Q: What does r²SCAN+rVV10 give for monoclinic SnGe2Sb (C2/m, no. 12)?
A: The calculated electronic band gap is 0.00 eV.

Q: What does DFT (r2SCAN) give for monoclinic SrCu4O3 (Cm, no. 8)?
A: The E_f is -1.11 eV atom⁻¹.

Q: What does DFT (r2SCAN) give for hexagonal TmTe (P-6m2, no. 187)?
A: The modulus of rigidity is 44 GPa and the Young's modulus (Y) is 109 GPa.

Task: estimate the r²SCAN+U result for MgSn2VO6 (R3).
Answer: V/N 11.5 Å³/atom

Task: estimate the DFT (r2SCAN) result for hexagonal Nb2Mn3Be(0001) surface (P6_3/mmc, no. 194).
Answer: vacuum work function 3.76 eV

Task: estimate the DFT (r2SCAN) result for tetragonal ErFeC(101) surface (P4_2/mmc, no. 131).
Answer: vacuum work function 3.07 eV

Task: estimate the DFT (r2SCAN) result for orthorhombic MnSi2 (Fddd, no. 70).
Answer: modulus of rigidity 123 GPa and Young's modulus (Y) 298 GPa

Task: estimate the DFT (PBEsol) result for rhombohedral Co3Cu5(01-18) surface (R-3m, no. 166).
Answer: surface energy γ 1.97 J m⁻²